Simulation summary

crystal & space group & system & method & remark & result \\
\hline
4H-SiC & P63mc & P on C's site next to a vacancy of C, on the hexagonal site of C and the quasi-cubic site of C, net spin 0 μB at charge +1 and 1 μB at charge 0 & DD-r²SCAN & one charge is never the lowest (negative U); from an extrapolated curve; such barriers missed their lab check, and real ones can be far lower & electron capture barrier Eb (classical, CCD, initial charge state q = +1) 0.21 eV \\
h-boron nitride & No. 194 & nitrogen-site vacancy (VN), μ_tot(q = 0) = 1 μB, μ_tot(q = -1) = 0 μB & HSE06 & such barriers missed their lab check, and real ones can be far lower & electron capture barrier Eb (classical, CCD, initial charge state q = 0) 0.31 eV; nonradiative electron capture barrier in the Marcus approximation, charge state 0 before capture 0.12 eV \\
CuAu-I ordered InGaAs2 & - & rhenium atom occupying a gallium lattice site (ReGa), μ_tot(q = +1) = 1 μB, μ_tot(q = 0) = 0 μB & HSE06 & such barriers missed their lab check, and real ones can be far lower & electron capture barrier Eb (classical, CCD, initial charge state q = +1) 0.06 eV; nonradiative electron capture barrier in the Marcus approximation, charge state +1 before capture 0.07 eV; classical hole capture barrier at charge 0 from the configuration coordinate diagram 0.45 eV; Marcus barrier height for hole trapping at the defect with charge 0 0.40 eV \\
sinoite (disilicon dinitride oxide) & - & manganese atom occupying a silicon lattice site (MnSi), μ_tot(q = -1) = 4 μB, μ_tot(q = -2) = 5 μB & HSE06 & from an extrapolated curve; such barriers missed their lab check, and real ones can be far lower & classical hole capture barrier at charge -2 from the configuration coordinate diagram 1.74 eV \\
zinc-blende indium phosphide & - & chromium atom occupying an indium lattice site (CrIn), μ_tot(q = +1) = 2 μB, μ_tot(q = 0) = 3 μB & HSE06 & may be a broken-symmetry spin state; from an extrapolated curve; such barriers missed their lab check, and real ones can be far lower & electron capture barrier Eb (classical, CCD, initial charge state q = +1) 0.97 eV \\
beta-gallium(III) oxide & No. 12 & gold atom occupying a gallium lattice site (AuGa), Ga site type: 6 × O at mean 2.00 Å, spin polarization 0 μB at q = +2 and 1 μB at q = +1 & r²SCAN & from an extrapolated curve; such barriers missed their lab check, and real ones can be far lower & electron capture barrier Eb (classical, CCD, initial charge state q = +2) 0.47 eV \\
antiferrodistortive STO & - & zinc atom occupying a titanium lattice site (ZnTi), μ_tot(q = -1) = 1 μB, μ_tot(q = -2) = 0 μB & DD-r²SCAN & one charge is never the lowest (negative U); depends on the cell's size; may include a distortion of the host itself; such barriers missed their lab check, and real ones can be far lower & electron capture barrier Eb (classical, CCD, initial charge state q = -1) 0.57 eV \\
zinc-blende gallium arsenide & - & gallium-site vacancy complexed with a silicon atom occupying an arsenic lattice site (VGa–SiAs), μ_tot(q = -2) = 0 μB, μ_tot(q = -3) = 1 μB & HSE06 & the pair isn't bound at some charges; such barriers missed their lab check, and real ones can be far lower & electron capture barrier Eb (classical, CCD, initial charge state q = -2) 0.00 eV; nonradiative electron capture barrier in the Marcus approximation, charge state -2 before capture 0.00 eV; Marcus barrier height for hole trapping at the defect with charge -3 1.63 eV \\
wurtzite ZnO & P63mc & N on O's site next to a vacancy of Zn, net spin 1 μB at charge +2 and 2 μB at charge +1 & DD-r²SCAN & one charge is never the lowest (negative U); the same atoms are lower as another defect; it has rearranged away from the named sites; the carrier changes its orbital on the way; one vibration describes it poorly; from an extrapolated curve; such barriers missed their lab check, and real ones can be far lower & electron capture barrier Eb (classical, CCD, initial charge state q = +2) 1.33 eV; nonradiative electron capture barrier in the Marcus approximation, charge state +2 before capture 0.22 eV; Marcus barrier height for hole trapping at the defect with charge +1 0.19 eV \\
alpha-aluminum oxide & No. 167 & hydrogen interstitial complexed with a silicon atom occupying an aluminum lattice site (H_i–Si_Al), overall spin moment 1 μB when the defect charge is -1, 0 μB when it is -2, metastable arrangement when it is -2 & r²SCAN & such barriers missed their lab check, and real ones can be far lower & electron capture barrier Eb (classical, CCD, initial charge state q = -1) 0.17 eV; nonradiative electron capture barrier in the Marcus approximation, charge state -1 before capture 0.16 eV \\
anatase TiO2 & I41/amd & N on O's site, net spin 1 μB at charge 0 and 0 μB at charge -1 & r²SCAN & one charge is never the lowest (negative U); such barriers missed their lab check, and real ones can be far lower & electron capture barrier Eb (classical, CCD, initial charge state q = 0) 0.06 eV; nonradiative electron capture barrier in the Marcus approximation, charge state 0 before capture 0.08 eV \\
hexagonal lanthana & - & vanadium atom occupying a lanthanum lattice site, μ_tot(q = +1) = 1 μB, μ_tot(q = 0) = 2 μB & DD-r²SCAN & the host also self-traps holes; from an extrapolated curve; such barriers missed their lab check, and real ones can be far lower & classical hole capture barrier at charge 0 from the configuration coordinate diagram 0.58 eV \\